Q: What does PET-OMat-S (machine-learned potential) give for Zr4Cd (C2/m)?
A: The modulus of rigidity (Hill average) is 27.19 GPa, the Young's modulus (Voigt–Reuss–Hill average) is 73.21 GPa, the ν_H is 0.346, the v_L (polycrystal) is 4.084 km s⁻¹, the polycrystalline transverse sound velocity is 1.982 km s⁻¹ and the θ_D^el is 233.5 K.

Task: estimate the MACE-MPA-0 (machine-learned potential) result for CsNa2As (R-3m).
Answer: B_0 11 GPa

Task: estimate the HSE06+D3(BJ) result for C2P2O6S2 (C2/c) (at 6 GPa).
Answer: cell volume per atom 12.4 A^3/atom

Q: What does DFT-PBEsol give for Pd8Sn2Bi (C2/m)?
A: The calculated band gap E_g is 0.00 eV.